Simulation summary

We ran r2SCAN on a neutral Al vacancy (site 1 of 2) in TiAl3N4 (I4/mmm) (40-atom cell) and found that its density of states within about 0.4 eV of the Fermi level is 0.214 states/eV per atom.

When Ta8Pb (I4/mmm) is calculated with r²SCAN+rVV10 (remark: doubtful: the cell's symmetry or starting geometry may have kept it from a lower structure), the density of states within about 0.4 eV of the Fermi level is 0.883 states/eV per atom.

When Hf2Si (I4/mcm) is calculated with HSE06, the density of states within about 0.4 eV of the Fermi level is 0.302 states/eV per atom.

When CaIrNi (#12) is calculated with optB88-vdW, the density of states within about 0.4 eV of the Fermi level is 0.737 states/eV per atom.

When Ge substituting for Sn in Ta3Sn (Pm-3n) (1 in 8) is calculated with TM, the density of states within about 0.4 eV of the Fermi level is 0.954 states/eV per atom.

When MnFe2Co2Ni7 (#123) is calculated with r2SCAN, the density of states within about 0.4 eV of the Fermi level is 0.602 states/eV per atom, the spin polarisation near the Fermi level is -49.66 % and the largest spin moment on one atom is 3.563 μB.

When Y2ScInN (P4/mmm) is calculated with r2SCAN, the density of states within about 0.4 eV of the Fermi level is 0.477 states/eV per atom.

When a neutral In(Ca) center in Ca6InO8 (#225) (calculated in a cell of 30 atoms) is calculated with PBEsol, the density of states within about 0.4 eV of the Fermi level is 0.470 states/eV per atom.

When Ga3Al5N7As (#8) is calculated with HSE06, the density of states within about 0.4 eV of the Fermi level is 0.015 states/eV per atom.

We ran PBEsol on a neutral Ge vacancy (site 6 of 6) in Ge6SiC (P1) (32-atom cell) and found that its density of states within about 0.4 eV of the Fermi level is 0.239 states/eV per atom.

When a neutral Mo vacancy in W2MoCo3 (Pmm2) (36-atom cell) is calculated with r2SCAN, the density of states within about 0.4 eV of the Fermi level is 0.848 states/eV per atom, the spin polarisation near the Fermi level is -23.41 %, the net spin moment of the cell is 22.94 μB and the largest spin moment on one atom is 1.658 μB.

We ran r2SCAN on a neutral V-on-Nb antisite (site 2 of 2) in Nb2WVS8 (Pmm2) (24-atom cell) (remark: doubtful: the cells may be in different spin or electronic states, so their differences needn't come from the stated change) and found that its density of states within about 0.4 eV of the Fermi level is 0.312 states/eV per atom and its net spin moment of the cell is 4.867 μB.